Simulation summary

At the DFT-PBE level, PbSb2O6 (P-31m, trigonal) shows an enthalpy of formation of -1.36 eV per atom.
At the DFT-PBEsol level, CsRbS3 (Cmc21, orthorhombic) shows an enthalpy of formation of -0.86 eV per atom.
According to DFT-PBEsol, ordered Sn1.5Ge1.5C (R3m, rhombohedral) has an enthalpy of formation of 0.62 eV per atom.
At the PBE+D3(BJ) level, Bi2O2S (I4/mmm) (remark: doubtful: it includes the strain energy of another functional's geometry) shows an enthalpy of formation of -1.08 eV per atom.
At the DFT-PBE level, Sc2AlGaO6 (R3, rhombohedral) shows an enthalpy of formation of -2.93 eV per atom.
According to DFT (LDA), NiPdGe2 (Pmn21) (remark: doubtful: it includes the strain energy of another functional's geometry) has an enthalpy of formation of -0.37 eV per atom.
At the r²SCAN+D3(BJ) level, SnGeSiN4 (P21/m, monoclinic) shows an enthalpy of formation of -0.40 eV per atom.
At the PBE+D3 level, a 2D form of CdCl2 (P-4m2, tetragonal) (number of layers: 1) (remark: doubtful: it includes the strain energy of another functional's geometry) shows an enthalpy of formation of -1.08 eV per atom.
According to PBE+D3(BJ), a 2D form of HfZr2SnSe8 (C2/m, monoclinic) (number of layers: 1) has an enthalpy of formation of -0.97 eV per atom.
At the DFT (LDA) level, Ba3SrBiSb (Imm2, orthorhombic) shows an enthalpy of formation of -0.96 eV per atom.
According to SCAN, a 2D form of BiSbSeTe2 has an enthalpy of formation of -0.17 eV per atom.
At the SevenNet-0 (machine-learned potential) level, Ag2Nb2N3F3 (C2, monoclinic) shows an enthalpy of formation of -1.13 eV per atom.
At the SevenNet-0 (machine-learned potential) level, CaBeTiPb2 (P4/nmm, tetragonal) shows an enthalpy of formation of 0.00 eV per atom.
At the PET-OMat-S (machine-learned potential) level, ordered Ta1.5Nb1.5W (Pmmm, orthorhombic) shows an enthalpy of formation of -0.01 eV per atom.
At the DFT (LDA) level, Co4CuAg3 (P-6m2, hexagonal) shows an enthalpy of formation of 0.42 eV per atom.
According to DFT-PBE, Sc4InGa3N8 (P2/m, monoclinic) (remark: doubtful: it includes the strain energy of another functional's geometry) has an enthalpy of formation of -1.03 eV per atom.
According to MACE-MPA-0+D3(BJ) (machine-learned potential), ordered Cd0.25Hg0.75I2 (Pmm2, orthorhombic) has an enthalpy of formation of -0.67 eV per atom.
At the rev-vdW-DF2 level, a sheet of 2H-VS2 (P63/mmc) (1 layer) (remark: doubtful: it includes the strain energy of another functional's geometry) shows an enthalpy of formation of -0.96 eV per atom.
According to DFT (r2SCAN), α-Bi2Pd (remark: doubtful: it includes the strain energy of another functional's geometry) has an enthalpy of formation of -0.19 eV per atom.
At the DFT (LDA) level, Ag4AlGa3Se4Te4 (C2, monoclinic) (remark: doubtful: it includes the strain energy of another functional's geometry) shows an enthalpy of formation of -0.32 eV per atom.
According to PW91, GeSc2Se2Te2 (Imm2, orthorhombic) (remark: doubtful: it includes the strain energy of another functional's geometry) has an enthalpy of formation of -1.00 eV per atom.
At the DFT-PBE level, Ru3Pt (Imm2, orthorhombic) (remark: doubtful: it includes the strain energy of another functional's geometry) shows an enthalpy of formation of 0.07 eV per atom.
At the MACE-MPA-0 (machine-learned potential) level, GePb2SiC3Sn (Pmm2, orthorhombic) shows an enthalpy of formation of 0.78 eV per atom.
At the DFT-PBE level, CaHF (F-43m) shows an enthalpy of formation of -2.23 eV per atom.